crystal & symmetry & system & functional & remark & calculated band gap [eV] \\
\hline
CsRbLi4BiSb & Pmm2 & at 8 GPa & HSE & - & 1.6 \\
SnCdS2 & C2 & - & B1WC & - & 1.1 \\
RaS2 & C2/c & - & LAK & - & 2.3 \\
Heusler SnFe2Ti & - & - & HISS & - & 2.2 \\
Al3Au2CuTi2Hf & Amm2 & - & optB88-vdW & - & 0.0 \\
Ag2Ba2SeTeH2 & P4mm & on the lattice of Ba2Ag2SeTeF2 & HSE & - & 2.3 \\
Mn4TiSc & F-43m & - & LDA (VWN) & - & 0.0 \\
SrMg5Bi4 & P-3m1 & - & GGA-PBEsol & doubtful: the gap is so narrow that the bands may be crossed or inverted & 0.1 \\